An O interstitial paired with an O interstitial in polar orthorhombic hafnium(IV) oxide in Pca2₁, orthorhombic (charge -1, spin 1/2, about C1 symmetry, nucleus: Hf with 7 O at 2.05 to 2.24 Å, 2.05 Å from the atom with the most spin) was studied in r2SCAN on HSE06 geometries (remark: this charge is never the stable one; the electron may be partly the host's own; the isotropic part lacks core polarization), where its ¹⁷⁷Hf Fermi contact hyperfine interaction equals -12.1 MHz and its ¹⁷⁷Hf anisotropic hyperfine parameter b (A∥ = a + 2b) equals -0.42 MHz.